First-principles data

PBEsol on HSE06 geometries run on polar orthorhombic hafnium(IV) oxide (Pca2₁), vacancy on the oxygen sublattice, charge +1, spin 1/2, on the O site with 3 Hf at a mean 2.10 Å, about C1 symmetry, nucleus: O with 4 Hf at 2.09 to 2.34 Å, 4.49 Å from the atom with the most spin (remark: the electron may be partly the host's own) finished: isotropic ¹⁷O hyperfine coupling a = -11.4 MHz, axial ¹⁷O hyperfine coupling b (A∥ = a + 2b) = -3.77 MHz, net spin on the atom (in its Voronoi cell) = 0.062 electrons
PBEsol on HSE06 geometries run on HfZrO₄ (hafnium zirconate) (Pc), vacancy-vacancy pair (V_O–V_O), polar orthorhombic phase, Hf and Zr in alternate (001) planes, charge +1, spin 1/2, on the O site with 1 Hf and 2 Zr at a mean 2.11 Å and the O site with 2 Hf and 2 Zr at a mean 2.19 Å, about C1 symmetry, nucleus: O with 2 Zr at 2.14 to 2.15 Å and 2 Hf at 2.15 to 2.29 Å, 2.14 Å from the atom with the most spin finished: isotropic ¹⁷O hyperfine coupling a = -11.8 MHz, axial ¹⁷O hyperfine coupling b (A∥ = a + 2b) = -1.90 MHz, quadrupole coupling eQVzz/h of ¹⁷O = -1.16 MHz, net spin on the atom (in its Voronoi cell) = 0.013 electrons
r2SCAN on HSE06 geometries run on low quartz (silicon(IV) oxide), magnesium-nitrogen pair (Mg_Si–N_O), charge +1, spin 1, about C1 symmetry, nucleus: O with 1 Si at 1.57 Å and 1 Mg at 1.84 Å, 2.86 Å from the atom with the most spin (remark: in a test radical the isotropic part was over 25% off the all-electron value) finished: isotropic ¹⁷O hyperfine coupling a = -2.00 MHz, axial ¹⁷O hyperfine coupling b (A∥ = a + 2b) = -2.08 MHz
DD-PBE0 on HSE06 geometries run on wurtzite ZnO (P63mc), Ni on Zn's site, charge +1, spin 3/2, about C3v symmetry, nucleus: O with 4 Zn at 1.96 to 1.98 Å, 4.94 Å from the atom with the most spin, mean of 3 alike finished: isotropic ¹⁷O hyperfine coupling a = -0.42 MHz, axial ¹⁷O hyperfine coupling b (A∥ = a + 2b) = -0.32 MHz, quadrupole coupling eQVzz/h of ¹⁷O = -0.34 MHz, net spin on the atom (in its Voronoi cell) = 0.004 electrons
r2SCAN on HSE06 geometries run on m-zirconium(IV) oxide, copper on the zirconium site, charge +1, spin 1, about C1 symmetry, nucleus: O with 3 Zr at 2.08 to 2.19 Å and 1 O at 2.30 Å, 4.96 Å from the atom with the most spin (remark: a lower, rearranged state exists; in a test radical the isotropic part was over 25% off the all-electron value) finished: isotropic ¹⁷O hyperfine coupling a = -27.8 MHz, axial ¹⁷O hyperfine coupling b (A∥ = a + 2b) = -20.3 MHz
r2SCAN on HSE06 geometries run on InGaZnO₄ (indium gallium zinc oxide) (P2/m), iron on the gallium site, Ga and Zn ordered in rows, charge 0, spin 5/2, about Cs symmetry, nucleus: O with 1 Fe at 1.97 Å and 3 In at 2.20 to 2.23 Å, 1.97 Å from the atom with the most spin (remark: in a test radical the isotropic part was over 25% off the all-electron value) finished: isotropic ¹⁷O hyperfine coupling a = -14.7 MHz, axial ¹⁷O hyperfine coupling b (A∥ = a + 2b) = -2.26 MHz
r2SCAN on HSE06 geometries run on rutile titanium(IV) oxide (P4₂/mnm), vacancy on the oxygen sublattice, charge +1, spin 1/2, about Cs symmetry, nucleus: O with 3 Ti at 1.87 to 2.00 Å, 2.0 Å from the atom with the most spin (remark: the defect's images may have set the spin's place; its structure isn't quite that of the measured centre; in a test radical the isotropic part was over 25% off the all-electron value) finished: isotropic ¹⁷O hyperfine coupling a = 4.86 MHz, axial ¹⁷O hyperfine coupling b (A∥ = a + 2b) = -2.56 MHz
DD-PBE0 on HSE06 geometries run on α-Al2O3 (R-3c), Hf on Al's site, charge 0, spin 1/2, about C3 symmetry, nucleus: O with 3 Al at 1.83 to 1.96 Å and 1 Hf at 2.03 Å, 2.03 Å from the atom with the most spin, mean of 3 alike finished: isotropic ¹⁷O hyperfine coupling a = 1.40 MHz, axial ¹⁷O hyperfine coupling b (A∥ = a + 2b) = -3.36 MHz, quadrupole coupling eQVzz/h of ¹⁷O = 2.57 MHz, net spin on the atom (in its Voronoi cell) = 0.044 electrons
DD-PBE0 on HSE06 geometries run on sinoite (disilicon dinitride oxide), vacancy on the oxygen sublattice, charge +1, spin 1/2, about Cs symmetry, nucleus: O with 2 Si at 1.62 to 1.63 Å, 3.62 Å from the atom with the most spin, mean of 2 alike (remark: this charge is never the stable one) finished: isotropic ¹⁷O hyperfine coupling a = -3.20 MHz, axial ¹⁷O hyperfine coupling b (A∥ = a + 2b) = -0.34 MHz, quadrupole coupling eQVzz/h of ¹⁷O = -5.43 MHz, net spin on the atom (in its Voronoi cell) = 0.002 electrons
PBEsol on HSE06 geometries run on C-type yttrium sesquioxide, vacancy-vacancy pair (V_O–V_O), charge -1, spin 1/2, about C2 symmetry, nucleus: O with 4 Y at 2.24 to 2.29 Å, 4.29 Å from the atom with the most spin, mean of 2 alike finished: isotropic ¹⁷O hyperfine coupling a = -6.73 MHz, axial ¹⁷O hyperfine coupling b (A∥ = a + 2b) = -1.41 MHz, quadrupole coupling eQVzz/h of ¹⁷O = -0.75 MHz, net spin on the atom (in its Voronoi cell) = 0.031 electrons
r2SCAN on HSE06 geometries run on c-diindium trioxide, sodium on the indium site, charge -1, spin 1/2, on the In site with 6 O at a mean 2.18 Å, about C1 symmetry, nucleus: O with 4 In at 2.13 to 2.25 Å, 2.69 Å from the atom with the most spin (remark: this charge is never the stable one; in a test radical the isotropic part was over 25% off the all-electron value) finished: isotropic ¹⁷O hyperfine coupling a = -7.94 MHz, axial ¹⁷O hyperfine coupling b (A∥ = a + 2b) = -13.3 MHz
DD-PBE0 on HSE06 geometries run on monoclinic gallium sesquioxide, nitrogen-vacancy pair (N_O–V_O), charge +2, spin 1/2, on the O site with 4 Ga at a mean 2.01 Å and the O site with 3 Ga at a mean 1.87 Å, about C1 symmetry, nucleus: O with 3 Ga at 1.84 to 1.96 Å, 2.96 Å from the atom with the most spin finished: isotropic ¹⁷O hyperfine coupling a = -4.56 MHz, axial ¹⁷O hyperfine coupling b (A∥ = a + 2b) = -4.17 MHz, quadrupole coupling eQVzz/h of ¹⁷O = 6.14 MHz, net spin on the atom (in its Voronoi cell) = 0.023 electrons
DD-PBE0 on HSE06 geometries run on hexagonal lanthanum sesquioxide (P3̄m1), hydrogen interstitial, charge 0, spin 1/2, about D3d symmetry, nucleus: O with 6 La at 2.72 to 2.74 Å and 1 H at 3.05 Å, 3.05 Å from the atom with the most spin, mean of 2 alike (remark: this charge is never the stable one) finished: isotropic ¹⁷O hyperfine coupling a = -1.41 MHz, axial ¹⁷O hyperfine coupling b (A∥ = a + 2b) = -1.69 MHz, quadrupole coupling eQVzz/h of ¹⁷O = 0.52 MHz, net spin on the atom (in its Voronoi cell) = 0.009 electrons
r2SCAN on HSE06 geometries run on HfSiO₄ (hafnium(IV) silicate) (I4₁/amd), vacancy on the silicon sublattice, charge 0, spin 1, about C1 symmetry, nucleus: O with 1 Si at 1.63 Å and 2 Hf at 2.15 to 2.23 Å, 3.28 Å from the atom with the most spin (remark: a lower, rearranged state exists; the state is in doubt; in a test radical the isotropic part was over 25% off the all-electron value) finished: isotropic ¹⁷O hyperfine coupling a = -2.17 MHz, axial ¹⁷O hyperfine coupling b (A∥ = a + 2b) = -1.64 MHz